compound, symmetry, system, functional, remark, result
zinc blende mercuric sulfide, -, (001) in-plane biaxial strain of +2%, WC, "doubtful: the pseudopotential, basis or grid may have caused an error", lowest q = 0 optical phonon frequency ν_opt (minus sign if imaginary) 196.1 cm^-1
trigonal YSc₂S₃, "P3̄m1, #164", -, HSE06 hybrid DFT, -, lowest q = 0 optical phonon frequency ν_opt (minus sign if imaginary) 133.2 cm^-1
hexagonal silver aluminum oxide, "P6₃/mmc, #194", (0001) in-plane biaxial strain of -1%, r2SCAN meta-GGA, -, lowest q = 0 optical phonon frequency ν_opt (minus sign if imaginary) 48.23 cm^-1; lattice thermal conductivity (κxx + κyy + κzz)/3 at 300 K 51.14 W/(m K); in-plane (⊥ c) lattice thermal conductivity at 300 K 55.46 W/(m K); lattice thermal conductivity in the c direction at 300 K 42.49 W/(m K); lattice thermal conductivity (κxx + κyy + κzz)/3 at 300 K with one isotope per element 51.81 W/(m K)
tetragonal GaAl₂P₂As, "I4̄m2, #119", -, PET-OMAD-S (machine-learned potential), -, lowest q = 0 optical phonon frequency ν_opt (minus sign if imaginary) 87.43 cm^-1
tetragonal TiIrAgAl₆, "P4mm, #99", -, PET-OMat-S (machine-learned potential), -, lowest q = 0 optical phonon frequency ν_opt (minus sign if imaginary) 22.96 cm^-1
monoclinic Mo₃S₃Se₂Te, "Cm, #8", (001) in-plane biaxial strain of -0.75%, rVV10, -, lowest q = 0 optical phonon frequency ν_opt (minus sign if imaginary) 92.06 cm^-1
CdZn3Se3Te, P3m1, -, r2SCAN meta-GGA, -, lowest q = 0 optical phonon frequency ν_opt (minus sign if imaginary) 33.39 cm^-1; lattice thermal conductivity (κxx + κyy + κzz)/3 at 300 K 6.759 W/(m K); in-plane (⊥ c) lattice thermal conductivity at 300 K 7.413 W/(m K); lattice thermal conductivity (κxx + κyy + κzz)/3 at 300 K with one isotope per element 6.981 W/(m K)
cubic Sc₃InO, "Pm3̄m, #221", -, MACE-MPA-0 (machine-learned potential), -, lowest q = 0 optical phonon frequency ν_opt (minus sign if imaginary) 126.0 cm^-1